Computed values

* a-InGaZnO (In:Ga:Zn = 1:1:2), Ga atom (neighbours O at 1.82, 1.83 and 1.85 Å; H at 1.67 Å; nearest metal Zn at 2.97 Å; 1.67 Å from the defect) at an O vacancy holding one H (charge -1; as H on metal; the missing O was bonded to 1 Ga and 2 Zn; nearest metals Ga at 1.8 Å, Zn at 2.0 Å, Zn at 2.6 Å, Zn at 3.2 Å and Zn at 3.7 Å): r2SCAN (remark: such values missed their lab check; a learned potential made the glass; it may ionize in a larger cell; metals trap two of the electrons, and in HSE06 such forms are almost never as stable as charge +1; includes a lasting rearrangement of the glass; the sign means little, as η is near 1) ⁷¹Ga quadrupole coupling constant (C_Q) -11.6 MHz, asymmetry ηQ of the quadrupole coupling tensor 0.89
* bulk crystalline InF3 [R-3c], etch reaction InF3(s) + HBr(g) → InF2Br(g) + HF(g): RPBE//r2SCAN+rVV10 (remark: only r2SCAN+rVV10 has a lab check's verdict) net reaction energy per atom removed 1.12 eV
* low quartz (silica), Zn_Si center, charge -1, spin 1/2, about C2 symmetry, nucleus: Si with 4 O at 1.59 to 1.63 Å, 1.59 Å from the atom with the most spin, mean of 2 alike: DD-PBE0 on HSE06 geometries (remark: the isotropic part lacks core polarization) Fermi-contact hyperfine coupling a for silicon-29 9.69 MHz, ²⁹Si anisotropic HFCC A_aniso (A∥ = A_iso + 2A_aniso) -0.77 MHz
* a-InGaZnO (In:Ga:Zn = 2:3:1), O atom (bonded to 2 In and 2 Ga; 2.96 Å from the defect) at an O vacancy holding two H (charge +2; as one H on metal and a hydroxyl; the missing O was bonded to 2 In, 1 Ga and 1 Zn; nearest metals Ga at 1.8 Å, In at 2.2 Å, Zn at 2.5 Å, In at 2.5 Å and In at 3.6 Å): HSE06 on r2SCAN geometries (remark: such values missed their lab check; a learned potential made the glass) ¹⁷O quadrupole coupling constant (C_Q) 4.05 MHz
* Si(100)-(2×1):H with H–Si–Si–H dimers, N atom (in C2H6N; bonded to 2 C, and to Si of the surface) of reacted Sn(NMe2)4 (split into C6H18N3Sn (on Si) and C2H6N (on Si)), adsorbate coverage of 0.85 per nm²: r2SCAN ΔSCF on r2SCAN+rVV10 geometries (remark: not checked against measurements; other products may be lower) ΔBE(N 1s) relative to N bound to 2 C and Sn in TDMASn vapor -0.58 eV, N 1s XPS binding energy shift due to initial-state effects, relative to N attached to 2 C and Sn in tetrakis(dimethylamino)tin (TDMASn) vapor 0.62 eV, final-state (screening) part of the N 1s shift (relative to N bonded to 2 C and Sn in gaseous Sn(NMe2)4) -1.20 eV
* *CH2C(CH2)OH → *CH2C(CH)OH + *H over Ir(111): r2SCAN+rVV10//rev-vdW-DF2 (remark: the same calculation in rev-vdW-DF2 missed its lab check) intrinsic activation energy of the surface step, from the adsorbed reactant 0.57 eV
* reaction Mo(C6H6)* → Mo(cyclo[CCHCHCHCHCH])* + H* on Mo/N-terminated β-Mo2N(001): r2SCAN+rVV10//rev-vdW-DF2 (remark: this method puts whole depositions too far uphill) energy change of the surface reaction, each species adsorbed on its own 0.06 eV
* [Ru(C3H5NO2S)(H2O)3]+ in aqueous media, octahedral, doublet, ligand bound by 1 amine N, 1 carboxyl O and 1 thiol S; ligand, in any protonation state: L-cysteinate: ωB97M-V/SMD//B3LYP-D4 with no outer waters HOMO energy -8.491 eV, LUMO eigenvalue (state may have diffuse character) -0.912 eV, gas-to-solution transfer energy (continuum solvent model) -388.2 kJ/mol, μ (center-of-mass origin) 16.19 D
* wz-GaN with a cation-site Y concentration of 33.3%, (0001) film, biaxial strain ε = 0%, one Ga32Y16N48 quasirandom cell, lowest-lying unconstrained +P to −P path found, 48 f.u.: HSE06 on r2SCAN+rVV10 geometries (remark: not checked against measurements) switching barrier Eb 42.9 meV per formula unit
* the aqueous oxidation of the Si-Ge bond of Si(GeH3)(OH)2-GeH3 (a cluster model of SiGe) by peracetic acid, 3 further explicit waters, etchant at 1 mol/L, multistep oxidation: ωB97M-V/SMD//B3LYP-D4 (remark: this method missed its lab check; the change with temperature is unreliable; ωB97M-V's barriers for Ge and SiGe are far above those from measured etch rates) activation free energy at 80 °C (largest rise from the reactants or any earlier minimum) 85.7 kJ/mol, lg(k/s⁻¹) per bond from Eyring theory at 80 °C and c(etchant) = 1 mol/L 0.2
* surface reaction N2H4* → NH2NH* + H* over Ru(0001) in the presence of 1.9 adsorbed acac groups per nm², 1.59 nm² cell, acac: acetylacetonate: harmonic transition-state theory on optB88-vdW//rev-vdW-DF2 (remark: the same calculation in rev-vdW-DF2 missed its lab check on clean surfaces' barriers; the barrier may be far too high, as the path may not begin at the reactant's lowest pose; any barrier to entering the layer is left out) log10 of the reactive sticking coefficient at 300 °C, neglecting site blocking by the layer 0.0
* SiH3 adsorbed on Ni/Si-terminated NiSi(111) precovered with 0.6 iPr-dad per nm², 1.54 nm² cell, iPr-dad: 1,4-diisopropyl-1,4-diazabutadiene: rev-vdW-DF2 shortest silicon-silicon bond from adsorbate to surface 2.35 Å, Si-H bond length of the adsorbed species 1.50 Å
* diffusion of the Si vacancy along the Σ11 (113)[1-10] symmetric tilt grain boundary in fluorite NiSi2: r2SCAN (remark: not checked against measurements) segregation energy of the defect from the NiSi2 lattice interior (negative = trapped at the boundary) -0.31 eV
* the gas-phase ion-pair formation e⁻ + ZrCp(NH2)3 → Zr(NH2)3⁺ + Cp⁻ + e⁻: r2SCAN-D4//ωB97X-D3(BJ) (remark: not checked against measurements) thermodynamic energy threshold E_thr at 0 K 7.94 eV
* reaction Al(CH3)3* → Al(CH3)2* + CH3* on Al-terminated θ-CuAl2(001) precovered with 15.7 Al per nm², in-plane cell area 1.46 nm²: RPBE//rev-vdW-DF2 (remark: this method puts whole depositions too far uphill; the surface itself rearranges; an adsorbed state may be short-lived) energy change of the surface reaction, each species adsorbed on its own -0.63 eV
* CCCC* -> CCC* + C* at the Si-terminated tetragonal WSi2 (112) surface: optB88-vdW//rev-vdW-DF2 (remark: the same calculation in rev-vdW-DF2 missed its lab check; the surface itself rearranges; the barrier may be too low, as DFT didn't follow the whole path; the barrier may be far too high, as the path may not begin at the reactant's lowest pose) intrinsic activation energy of the surface step, from the adsorbed reactant 1.51 eV